First-principles data

| Formula | Symmetry | Case | Method | Remark | Result |
|---|---|---|---|---|---|
| rhombohedral In4AlP3Sb2(010) | R3m, No. 160 | 8.6 Å film | PBEsol | - | calculated bandgap energy 1.0 eV |
| orthorhombic TiNiSi(001) | Pnma, No. 62 | 7.0 Å film | PBEsol | - | γ_surf 2.9 J/m^2 |
| orthorhombic ordered Si0.5Sn0.5(100) | Pmm2, No. 25 | 6.3 Å film, hydrogen-capped | PBEsol | - | excess energy per unit surface area vs. the bulk and free H2 molecules 0.259 J/m^2 |
| trigonal MgHgZnTe3(11-20) | P3m1, No. 156 | 4.5 Å film | PET-OMat-S (machine-learned potential) | - | γ_surf 0.2 J/m^2 |
| rhombohedral ordered In1.5Al0.5O3 | R3, No. 146 | substitutional Ge on the In site (site 3 of 3), 16.7% Ge | PBEsol+D3(BJ) | doubtful | M_tot per cell 0.092 μ_B; highest spin magnetic moment among all atomic sites 0.034 μ_B |
| orthorhombic Cd2HgSeTe2(010) | Imm2, No. 44 | 9.2 Å film | LDA | - | valence band maximum below the vacuum level 5.4 eV |
| tetragonal MgMnTe2 | P-4m2, No. 115 | substitutional Ag on the Mn site, 1 in 8 | PBE | - | M_tot per cell 4 μ_B; highest spin magnetic moment among all atomic sites 4.172 μ_B |
| TaN | P-62m | (10-10) surface, 12.0 Å film | PBE | - | average DOS within approximately ±0.2 eV of the Fermi level 0.335 states/eV per atom |